{"compound": "the gas-phase ligand exchange ZrF4 + SiH2Cl2 → ZrHF3 + SiHCl2F", "method": "ωB97M-V//ωB97X-D3(BJ)", "Eckart tunnelling correction κ for the highest-energy TS at 100 °C": 1, "Eckart tunnelling correction κ for the highest-energy TS at 200 °C": 1, "Eckart tunnelling correction κ for the highest-energy TS at 300 °C": 1, "Eckart tunnelling correction κ for the highest-energy TS at 400 °C": 1}
{"compound": "nickel monosilicide", "space_group": "Pnma", "system": "free-standing 1.11 nm thick (001) film, atomic layers: 16, termination: Si on Ni (both surfaces), as-cut outer layer spacing: 0.59 Å, adsorbate: N (ordered, top surface), coverage: 5.9 atoms/nm², temperature: 300 K, current direction: [010]", "method": "PBEsol on rescaled r²SCAN geometries", "remark": "not checked against measurements", "width-normalised ballistic conductance for a chemical potential shift of -0.2 eV [G₀/nm]": 8.92, "width-normalised ballistic conductance for a chemical potential shift of -0.1 eV [G₀/nm]": 8.87, "width-normalised ballistic conductance for a chemical potential shift of +0.1 eV [G₀/nm]": 8.61, "width-normalised ballistic conductance for a chemical potential shift of +0.2 eV [G₀/nm]": 7.43}
{"compound": "non-crystalline In-Zn oxide of metal composition In:Zn = 1:3", "system": "O atom (bonded to 2 In and 2 Zn at 1.96 to 2.30 Å), quenched structure 5, no defects", "method": "r²SCAN with semicore states", "remark": "such values missed their lab check; a learned potential made the glass", "¹⁷O NMR quadrupolar coupling parameter C_Q [MHz]": -1.92}
{"compound": "osmium", "space_group": "P63/mmc", "system": "N trapped at a vacancy, N coordination: 3 Os, incl. E_f(vacancy), N source: N2 gas", "method": "DFT-r2SCAN", "remark": "not checked against measurements", "E_sol (no ZPE) [eV]": 4.41, "solution energy E_sol including zero-point energy [eV]": 4.43}
{"compound": "insertion reaction SiH2Cl2 + GeH2 → GeH2ClSiH2Cl in the gas phase", "method": "CCSD(T)//ωB97X-D3(BJ)", "remark": "the same calculation in ωB97M-V missed its lab check on activation energies; its basis overbinds saddles with such heavy atoms, so the barrier is probably too low", "H(TS) − H(separated reactants) at 298 K on the singlet (S = 0) surface [kJ mol⁻¹]": 9.3}
{"compound": "HfO2 on Al2O3 (both amorphous)", "system": "O atom (bonded to 2 Al at 1.74 to 2.12 Å and 1 Hf at 1.99 Å; 0.5 Å into the amorphous Al2O3 from the interface) in a stack", "method": "HSE06 ΔSCF", "remark": "atoms' shifts narrowly missed their lab check; one small model of the interface", "O 1s binding energy shift relative to the average inside the amorphous Al2O3 [eV]": 0.13}
{"compound": "clean GaN(10-10)", "system": "ordered monolayer of the carboxylic acid C8H8O2 (R-COOH → RCOO* + H*, R = benzyl, H* on a surface anion), packing density 3.04 molecules/nm², 1 per supercell", "method": "rev-vdW-DF2", "remark": "not checked against measurements", "energy change per molecule on reaction of the gas with the uncoated surface (negative if energy is released) [eV]": -3.85, "monolayer formation energy per unit area from the uncoated surface and the gas (negative if favourable) [eV/nm²]": -11.7}
{"compound": "amorphous indium gallium zinc oxide with an atomic ratio of In:Ga:Zn = 1:2:1", "system": "O atom (bonded to 1 In, 1 Ga and 2 Zn; 2.95 Å from the defect) at an O vacancy holding one H (charge -1; as H on metal; the missing O was bonded to 2 In and 1 Ga; nearest metals Zn at 1.6 Å, Ga at 1.7 Å, In at 2.3 Å, In at 2.5 Å and In at 3.7 Å)", "method": "DFT-r2SCAN", "remark": "not checked against measurements; a learned potential made the glass; metals trap two of the electrons, and in HSE06 such forms are almost never as stable as charge +1; without the cell's charged background, about 0.2 eV higher per unit of positive charge; with the core hole its sign may differ", "initial-state O 1s core-level shift (CLS) from the mean O binding energy in the defect-free film [eV]": 0.02, "initial-state contribution to the O 1s binding energy shift, referenced to the same atom with no defect present [eV]": -0.17}
{"compound": "the aqueous cleavage of the Si-Ge bond of SiH-Ge at a corner of a ten-atom cage cut from silicon and capped with H, as on a (111) face, with Si elsewhere (a cluster model of SiGe) by HF", "system": "3 further explicit waters, etchant at 1 mol/L, associative path", "method": "ωB97M-V/SMD//B3LYP-D4", "remark": "this method missed its lab check; rough, as its top isn't a saddle; ωB97M-V's barriers for Ge and SiGe are far above those from measured etch rates", "largest free energy barrier at 25 °C measured from the reactants or any preceding minimum [kJ mol⁻¹]": 111.9, "log10 of the Eyring rate constant per bond (s⁻¹) at 25 °C and 1 M etchant": -6.8, "decimal logarithm of the second-order Eyring rate coefficient per bond in dm³ mol⁻¹ s⁻¹ at 25 °C and infinite dilution": -6.8}
{"compound": "4H-SiC", "space_group": "P63mc", "system": "B on Si's site next to vanadium (V, which isn't a vacancy) on Si's site, 4H polytype, charge -1, spin 1/2, on the hexagonal site of Si and the quasi-cubic site of Si, about C1 symmetry, nucleus: Si with 4 C at 1.85 to 1.89 Å, 3.11 Å from the atom with the most spin", "method": "r²SCAN on HSE06 geometries", "remark": "the isotropic part lacks core polarization", "A_iso(²⁹Si) [MHz]": -40.0, "A_dip(²⁹Si) (A∥ = A_iso + 2A_dip) [MHz]": -2.05}
{"compound": "glassy In2O3", "system": "O atom (bonded to 3 In; 3.36 Å from the defect) at an O vacancy holding two H (charge +2; as one H on metal and a hydroxyl; the missing O was bonded to 3 In; nearest metals In at 2.2 Å, In at 2.3 Å, In at 2.4 Å, In at 3.2 Å and In at 3.2 Å)", "method": "DFT-r2SCAN", "remark": "not checked against measurements; a learned potential made the glass; without the cell's charged background, about 0.2 eV higher per unit of positive charge; with the core hole its sign may differ", "initial-state O 1s core-level shift (CLS) from the mean O binding energy in the defect-free film [eV]": -0.45, "initial-state contribution to the O 1s binding energy shift, referenced to the same atom with no defect present [eV]": 0.08}
{"compound": "gas-phase abstraction Cu(iPr-amd) + H → Cu(CH3CH(CH3)NC(CH3)NC(CH3)CH3) + H2", "system": "iPr-amd: N,N'-diisopropylacetamidinate", "method": "ωB97X-D3(BJ)", "entropy change of the reaction at 298 K and 1 bar [J/(mol K)]": 18.5}